DFT results

Compound	Case	Functional	Remark	Result
Ag_W in free-standing monolayer 2H-WS2	-	rev-vdW-DF2	not checked against measurements	formation energy when neutral (from fcc Ag and bcc W) 6.39 eV
amorphous In-Ga oxide (In:Ga = 1:5)	In atom (neighbours O at 2.08, 2.09, 2.14, 2.19 and 2.43 Å; nearest metal Ga at 3.33 Å; 3.09 Å from the defect) at interstitial H (charge 0; as H on metal; nearest metals Ga at 2.1 Å, Ga at 2.2 Å, Ga at 2.9 Å, Ga at 2.9 Å and In at 3.1 Å)	LAK on r2SCAN geometries	a learned potential made the glass; the structure isn't a minimum in HSE06; this form is never the stable one in HSE06	net s spin on the atom (in its PAW sphere) -0.002 electrons; net p spin on the atom (in its PAW sphere) -0.003 electrons; net d spin on the atom (in its PAW sphere) 0.000 electrons